Calculated properties

LDA run on Mg2STe (P3m1), (11-20) surface, 4.3 Å film finished: theoretical direct gap Eg,dir = 2.519 eV